DFT results

Cu₂V₆O₁₅ [P1̄]
functional: r²SCAN+U
total magnetic moment per atom: 0.09 Bohr magnetons per atom